First-principles data

KAgO2 (Cmcm), temperature: 300 by Boltzmann equation in PET-MAD, on a structure that the potential relaxed and DFT didn't => average lattice thermal conductivity at 300 K from the Boltzmann transport equation with a machine-learned potential 4.84 W/m·K, largest principal value of the lattice thermal conductivity tensor at 300 K (machine learning interatomic potential, phonon BTE) 10.88 W/m·K, lattice contribution to the thermal conductivity at 300 K, minimized over direction (Boltzmann equation, ML interatomic potential) 1.36 W/m·K, ratio of κL along the most conductive direction to that along the least conductive at 300 K (Boltzmann transport, ML interatomic potential) 7.98, isotopically pure mean κL at 300 K (MLIP, BTE) 4.88 W/m·K, average phonon linewidth-to-frequency ratio at 300 K from the Boltzmann transport equation with a machine-learned interatomic potential 3.0 %